OsSbSe [No. 14] / r²SCAN+rVV10 / E_form: -0.15 eV/atom
rubidium hexaiodoplatinate [No. 225] / vdW-DF-cx / E_form: -0.80 eV/atom